Within LDA, TaNi₃ in Pmmn is found to have a density of states within about 0.2 eV of the Fermi energy of 0.608 states/eV per atom.
Within GGA-PBEsol, HfMoN₂ in P6̄m2 is found to have a density of states within about 0.2 eV of the Fermi energy of 0.432 states/eV per atom.